Task: estimate the MACE-MPA-0+D3(BJ) (machine-learned potential) result for trigonal SnSi3O8 in P3m1.
Answer: enthalpy of formation -2.49 eV atom⁻¹

Q: What does DFT-PBE give for AlGe2TaO6 in P4/mmm (at 20 GPa)?
A: The computed minimum vertical band gap is 1.224 eV.

Task: estimate the DFT-PBEsol result for InAlAs2 in P3m1 (+1.2% uniaxial strain along [0001]).
Answer: volume 25.6 Å³ per atom

Task: estimate the DFT-PBE result for monoclinic CdHgZn2S4 in Cm.
Answer: average electron effective mass 0.12 mₑ